Calculated properties

## amorphous Sb29S38Se33
r2SCAN+rVV10 results
remark: this method failed its lab check; its conductivities tend to be low
thermal conductivity (Allen-Feldman, 300 K): 0.143 W m⁻¹ K⁻¹